| Compound | Symmetry | System | Functional | Result |
|---|---|---|---|---|
| Pd$_{8}$Ag | I4/mmm | - | r2SCAN+SOC | density of states within about 0.4 eV of the Fermi level 1.523 states/eV per atom |
| Fe$_{2}$AlGe | P4/mmm | - | optB86b-vdW | density of states within about 0.4 eV of the Fermi level 0.926 states/eV per atom; spin polarisation near the Fermi level -7.45 %; largest spin moment on one atom 0.070 μB; energy of mixing from FeAl and FeGe in the Pm-3m structure -55.27 meV/atom |
| Y$_{4}$Ir$_{2}$AgAuC$_{2}$ | I4/mmm | - | r²SCAN | density of states within about 0.4 eV of the Fermi level 0.319 states/eV per atom; highest zone-centre vibration of the computed cell 980.2 cm⁻¹ |
| NiPdAu2In8 | I4/mmm | on the lattice of NiPdAu2Sn8 | r²SCAN | density of states within about 0.4 eV of the Fermi level 0.382 states/eV per atom |